Calculated properties

According to r2SCAN+rVV10, single Mg atom on freestanding 1T-SnS<sub>2</sub> monolayer with one S vacancy in the top S layer (remark: this method missed its lab check; a lower state that displaces an atom of the sheet isn't counted) has a binding energy (at its deepest site, against the free atom, positive if bound) of 3.00 eV, an energy relative to bulk Mg (at its deepest site) of -1.19 eV and an energy relative to an adatom on the pristine sheet (at its deepest site) of -0.65 eV.

At the r²SCAN level, Si<sub>Al</sub>-V<sub>N</sub> in aluminum nitride (spin magnetic moments of 0 and 1 μB in charge states -2 and -3, respectively) (remark: one charge is never the lowest (negative U); one vibration describes it poorly; such values missed their lab check) shows a Huang Rhys factor (charge -2, from the geometry of charge -3) of 22, an effective phonon energy (charge -2, along the -2/-3 configuration coordinate) of 38 meV, a Huang Rhys factor (charge -3, from the geometry of charge -2) of 28, an effective phonon energy (charge -3, along the -2/-3 configuration coordinate) of 34 meV and an emission width at 0 K (hole capture at charge -3) of 0.40 eV.

At the r2SCAN on r2SCAN+rVV10 geometries level, a Mo atom (bonded to 3 C, and to O and 3 Ru of the surface) of intact adsorbed Mo(C6H6)2 on Ru(0001), with a quarter layer of O in hcp hollows (2×2) (coverage 0.99 per nm²) (remark: partly dissociated, with a bond stretched by over 18%; at best metastable, as a reacted form is lower; a bond of the surface opens) shows a Bader charge of Mo (ground state) of 1.20 e, a Bader charge of Mo (with the core hole, counting its charge) of 0.78 e and an adsorbate's gain of Bader electrons with the core hole (which overstates the charge transfer) of 1.28.

At the r2SCAN-D4//ωB97X-D3(BJ) level, gaseous RhF6 (name: rhodium hexafluoride) (remark: not checked against measurements; this method's vertical and adiabatic electronic energies are in an impossible order, so at least one is poor) shows a vertical ionization energy of 13.48 eV and an adiabatic ionization energy (the cation is in loosely held pieces) of 14.72 eV.

At the HISS level, an N vacancy near the interface of SiO2 on the polar faces of GaN (5.9 Å into the GaN from interface 2, the N face, (000-1), of GaN against SiO2) (remark: one site in one model; the same calculation in HSE06 missed its lab check) shows a transition level above valence band of GaN (+1/0) of 3.53 eV and a transition level above valence band of GaN (0/-1) of 3.60 eV.

According to PBEsol ΔSCF on r2SCAN+rVV10 geometries, an F atom (in F3Si; bonded to Si, and to Ti of the surface) of reacted SiF4 (split into F3Si (on O and Ti) and F (on Ti)) on bare anatase-phase TiO<sub>2</sub> (101) substrate (adsorbed at a surface density of 0.86 × 10¹⁴ per cm²) (remark: not checked against measurements; other products may be lower) has a core-level F 1s binding-energy shift (relative to F bonded to Si in gaseous SiF4) of -1.92 eV.

According to HSE06, an O<sub>i</sub> center in ordered Hf<sub>0.5</sub>Zr<sub>0.5</sub>O<sub>2</sub> (Pc, No. 7) (spin magnetic moments of 1 and 0 μB in charge states +1 and 0, respectively) (remark: one charge is never the lowest (negative U)) has a mass-weighted displacement ΔQ between the charge states (+1/0) of 2.70 amu^½ Å and a largest displacement of an atom between the charge states (+1/0) of 0.21 Å.

According to TASK on r2SCAN geometries, AlAs (F-43m) with 6.25% of the As atoms replaced by S (1.4×10²¹ cm⁻³) (without spin-orbit coupling, periodic arrangement of neutral dopant atoms, undoped bulk r2SCAN cell dimensions) (remark: not checked against measurements) has a number of free electrons per dopant of 1.